crystal	space group	case	method	remark	result
CdMn2SnO6	No. 146	-	HSE06	-	lowest Γ-point phonon frequency excluding acoustic modes (imaginary reported as negative) 122.5 1/cm
Ge4MgSSe4	No. 160	-	PBEsol	-	lowest Γ-point phonon frequency excluding acoustic modes (imaginary reported as negative) 26.05 1/cm
FeNi3Al4	P4/mmm	+1.2% biaxial strain in the (100) plane	r²SCAN	-	lowest Γ-point phonon frequency excluding acoustic modes (imaginary reported as negative) 124.1 1/cm
W2Ta3	No. 12	on the lattice of Nb2Ta3	PBEsol	-	lowest Γ-point phonon frequency excluding acoustic modes (imaginary reported as negative) 99.70 1/cm
Lu4Se5S	No. 2	on the lattice of Y4Se5S	r²SCAN	-	lowest Γ-point phonon frequency excluding acoustic modes (imaginary reported as negative) 50.60 1/cm
RbScO2	P63/mmc	+2% uniaxial strain along [1-100], other dimensions held	PBEsol	-	lowest Γ-point phonon frequency excluding acoustic modes (imaginary reported as negative) 68.17 1/cm; mean high-frequency relative permittivity 4.118; long-wavelength refractive index n∞ averaged over polarisation directions 2.029
In4P2AsSb	No. 156	-2% biaxial strain in the (0001) plane	PBEsol	-	lowest Γ-point phonon frequency excluding acoustic modes (imaginary reported as negative) 27.46 1/cm
SrPtZnAl2	I4mm	-	PET-OMat-S (machine-learned potential)	-	lowest Γ-point phonon frequency excluding acoustic modes (imaginary reported as negative) 89.45 1/cm
PdSe2F	No. 20	-	LDA	-	lowest Γ-point phonon frequency excluding acoustic modes (imaginary reported as negative) 39.81 1/cm
SnGeSi4	No. 156	-1.6% uniaxial strain along [0001]	PET-MAD-S 1.6 (machine-learned potential)	-	lowest Γ-point phonon frequency excluding acoustic modes (imaginary reported as negative) 38.26 1/cm
Y4Pd3PtBi4	No. 215	-	HSE06	-	lowest Γ-point phonon frequency excluding acoustic modes (imaginary reported as negative) 77.92 1/cm
SrSnBr6	No. 225	-	PBEsol	-	lowest Γ-point phonon frequency excluding acoustic modes (imaginary reported as negative) -35.08 1/cm
In3Al2NAs4	No. 44	-	SevenNet-l3i5 (machine-learned potential)	-	lowest Γ-point phonon frequency excluding acoustic modes (imaginary reported as negative) 50.20 1/cm
Co3GeAl2	No. 123	-	HSE06	-	lowest Γ-point phonon frequency excluding acoustic modes (imaginary reported as negative) 109.8 1/cm
MgO	No. 136	-1% uniaxial strain along [110]	r²SCAN	doubtful: differences from other cells or methods may come from unequal k-meshes, smearings or other settings	lowest Γ-point phonon frequency excluding acoustic modes (imaginary reported as negative) 126.2 1/cm
VCrPt4	No. 47	-3% uniaxial strain along [010]	SevenNet-l3i5 (machine-learned potential)	-	lowest Γ-point phonon frequency excluding acoustic modes (imaginary reported as negative) 58.63 1/cm
Cs2LiScCl6	No. 164	-	r²SCAN	-	lowest Γ-point phonon frequency excluding acoustic modes (imaginary reported as negative) 36.99 1/cm; mean high-frequency relative permittivity 2.791; long-wavelength refractive index n∞ averaged over polarisation directions 1.671; extraordinary minus ordinary refractive index 0.021
HHgCl3	No. 2	at 3 GPa	HSE06+D3	-	lowest Γ-point phonon frequency excluding acoustic modes (imaginary reported as negative) 23.48 1/cm
ZrPd2P2	No. 164	-	SevenNet-0 (machine-learned potential)	-	lowest Γ-point phonon frequency excluding acoustic modes (imaginary reported as negative) 90.81 1/cm
Ag8SF6	R-3	+0.5% biaxial strain in the (10-10) plane	r²SCAN	-	lowest Γ-point phonon frequency excluding acoustic modes (imaginary reported as negative) 26.63 1/cm
AgAlS2	P42/m	-	HSE06	-	lowest Γ-point phonon frequency excluding acoustic modes (imaginary reported as negative) 43.98 1/cm
Ba3OSe2	No. 164	-	MACE-MPA-0 (machine-learned potential)	-	lowest Γ-point phonon frequency excluding acoustic modes (imaginary reported as negative) 22.59 1/cm
CuNCO	P21/m	-	r²SCAN+D3(BJ)	-	lowest Γ-point phonon frequency excluding acoustic modes (imaginary reported as negative) 56.62 1/cm
CdHg5Se3Te3	No. 156	-	PBEsol	-	lowest Γ-point phonon frequency excluding acoustic modes (imaginary reported as negative) 14.79 1/cm